Within DFT (PBEsol), a single W adatom on Al(111) with Ag in a quarter of its top layer (remark: not checked against measurements; the adatom is metastable, as it's lower once it enters or rearranges the surface; functionals disagree on its spin; the added element's arrangement is assumed) is found to have an adatom migration barrier for hopping in the most favorable direction of 0.204 eV.